1. R-3m NaLuS2(0001) on Cmcm Ta3N5(001): r2SCAN+rVV10 with HSE06 band edges valence band discontinuity ΔEv (positive if higher in NaLuS₂) -0.413 eV, conduction band discontinuity ΔEc (positive if higher in NaLuS₂) 0.599 eV
2. W₂B(211) deposited on TiN(100): r2SCAN+rVV10 W_sep 2.62 J m⁻², smallest cross-interface atomic separation 1.52 Å, interfacial contact potential 1.99 eV
3. Na(110) on Sr2TiO4(001) (K2NiF4 structure): r2SCAN+rVV10 (remark: this method failed a lab check: a work of adhesion's change between two substrates) W_sep 0.590 J m⁻², interfacial work of adhesion (bounded above by 2γ of the metal) 0.526 J m⁻², Young–Dupré contact angle 0 °
4. In0.6875Ga0.3125As0.625P0.375/CdS on InP(110): HSE06 + SOC (remark: this method failed a lab check: barrier for electrons) conduction band discontinuity ΔEc (positive if higher in CdS) -0.000463 eV